BaGa (space group I4/mmm); SOGGA11; density of states N(E) averaged over approximately EF ± 0.4 eV: 0.742 states/eV per atom